originally adsorbate-free amorphous HfO₂ following an uptake of 10.0 HCl per nm², surface area of 1.20 nm² per cell by r2SCAN+rVV10 (remark: a rebuilt layer, which a real surface needn't reach; from a provisional projection; one patch of a glass that a learned potential made) -> ICOHP_avg,before of retained Hf–O back bonds for surface Hf that ends up bonded to 1 added Cl -4.69 eV, ⟨ICOHP⟩ of intact Hf–O backbonds, after modification, surface Hf with 1 added Cl -4.48 eV
bare RuAl(110) surface, Si atom (bonded to 2 H, and to 2 Ru and 2 Al of the surface) of intact adsorbed SiH3, surface coverage 1.00 nm⁻² by r2SCAN ΔSCF on r2SCAN+rVV10 geometries (remark: its lab check passed, but had no case like this; partly dissociated, with a bond stretched by over 18%; at best metastable, as a reacted form is lower) -> Si 2p3/2 core-level binding energy relative to EF (calibrated against one experimental peak) 99.43 eV